* barium terbium palladium oxide (BaTb2PdO5) (P4/mbm): G₀W₀@r2SCAN (remark: 4f levels left out) smallest direct energy gap from single-shot GW with r²SCAN orbitals and eigenvalues 4.24 eV, energy difference between the lowest direct and fundamental quasiparticle gaps (G₀W₀, r²SCAN starting point) 0.11 eV